Simulation summary

crystal, space group, theory, result
Ca2SiS4, No. 4, r2SCAN meta-GGA, bulk elastic modulus 43 GPa
Lu11AgTa4O28, No. 1, r2SCANh, ΔE_f -3.45 eV atom⁻¹
Cr2GeSb4O13, No. 2, r2SCAN+U, density 6.15 g/cm^3
pyrite-type CdSe2, -, r2SCAN+rVV10, atomic volume 24.4 Å^3/atom
PtSi2, No. 64, r2SCAN meta-GGA, atomic volume 15.5 Å^3/atom
MnGa3Nb11WO36, No. 1, r2SCAN meta-GGA, elastic shear modulus 55 GPa; Young's modulus of elasticity 139 GPa
HfAs2O7, No. 2, r2SCAN meta-GGA, magnetic moment 0.00 μB per atom
Ta7Nb2Bi2, No. 139, r2SCAN meta-GGA, bulk elastic modulus 76 GPa